First-principles data

Crystal	System	Functional	Remark	Average a-axis polar displacement of titanium atoms [Å]	Mean Ti polar displacement along the b axis [Å]	c component of the average Ti polar displacement [Å]
a (001) superlattice of perovskite SrTiO3 and SrHfO3	2 and 2 cation planes in turn, stress-free, space group Pmc21, pseudocubic axes a ≤ b	DFT-LDA	not checked against measurements; omits the quantum motion that keeps real SrTiO3 non-polar	0.116	0.116	0.000
anatase TiO2 with 1 La for Ti and 1 P for Ti in 16 formula units	lowest arrangement found, stress-free, space group P1, the ideal anatase cell's axes a ≤ b	r²SCAN+rVV10	not checked against measurements; includes local shifts around the defects	0.000	0.003	0.005